Computed values

The point defect Ru_Nb in NbAl3 (I4/mmm, No. 139) was studied in PBEsol on r²SCAN geometries (remark: not checked against measurements), where its defect formation energy of dissolved Ru, chemical potentials fixed by bulk Ru and bulk Nb equals 0.64 eV.